Calculations on a layer of atomic N on the Mo/Si-terminated tetragonal MoSi2(110) surface (θ_N = 9.3 atoms/nm²) with rev-vdW-DF2 (remark: this method missed its lab check on pure metals; the layer reconstructs the surface, and other reconstructions may be lower; metastable, as a structure with another adatom moved lies lower) yield a layer adsorption energy per N atom, referenced to NH₃(g) minus 3/2 H₂(g), exothermic negative of 0.23 eV.